Computed values

Formula & Symmetry & Method & Result \\
\hline
Y4N2Te3 & C2/m & DFT-r2SCAN & mass density 5.57 g/cc; energy above the convex hull of competing phases 46 meV atom⁻¹; crystal binding energy relative to isolated atoms 5.43 eV/atom \\
AcGaO3 (actinium gallium oxide) & R3m & r2SCAN+rVV10 & mass density 7.53 g/cc; energy above the convex hull of competing phases 332 meV atom⁻¹; crystal binding energy relative to isolated atoms 5.80 eV/atom \\
BaCoGe2O6 & Pmmm & r2SCAN+U & mass density 6.19 g/cc; energy above the convex hull of competing phases 324 meV atom⁻¹; total DOS at the Fermi energy 0.04 per eV per atom \\
Li6SrSi4 (lithium strontium silicide) & R-3c & DFT-r2SCAN & mass density 1.99 g/cc; crystal binding energy relative to isolated atoms 2.95 eV/atom; total DOS at the Fermi energy 0.044 per eV per atom \\
NaSrBrCl2 & P63mc & DFT-r2SCAN & mass density 2.82 g/cc; crystal binding energy relative to isolated atoms 3.73 eV/atom \\
LaAlSn & Cmcm & DFT-r2SCAN & mass density 5.92 g/cc; crystal binding energy relative to isolated atoms 4.21 eV/atom; total DOS at the Fermi energy 0.33 per eV per atom \\
TeOF2 & P21 & DFT-r2SCAN & mass density 4.91 g/cc; energy above the convex hull of competing phases -10 meV atom⁻¹; crystal binding energy relative to isolated atoms 3.54 eV/atom \\
Cs2ThBr6 (cesium thorium bromide) & P-3m1 & r2SCAN+rVV10 & mass density 4.79 g/cc; energy above the convex hull of competing phases -74 meV atom⁻¹; crystal binding energy relative to isolated atoms 3.95 eV/atom \\
Li2PtP & P3m1 & DFT-r2SCAN & mass density 6.82 g/cc; energy above the convex hull of competing phases -25 meV atom⁻¹; total DOS at the Fermi energy 0.30 per eV per atom \\
LuAlF6 (lutetium aluminum fluoride) & P21/c & DFT-r2SCAN & mass density 4.56 g/cc; energy above the convex hull of competing phases 29 meV atom⁻¹; crystal binding energy relative to isolated atoms 5.75 eV/atom \\
hexagonal YPdAl & P-62m & DFT-r2SCAN & mass density 6.19 g/cc; energy above the convex hull of competing phases 16 meV atom⁻¹; crystal binding energy relative to isolated atoms 4.84 eV/atom; total DOS at the Fermi energy 0.66 per eV per atom \\
MgZrTa2O8 (magnesium zirconium tantalum oxide) & C2/c & DFT-r2SCAN & mass density 7.28 g/cc; energy above the convex hull of competing phases 1 meV atom⁻¹; crystal binding energy relative to isolated atoms 7.13 eV/atom \\